Calculated properties

DFT (PBEsol) run on YPd2Sb2(1 0 0) (P4/nmm, #129), thickness t = 4.5 Å finished: electron work function = 4.0 eV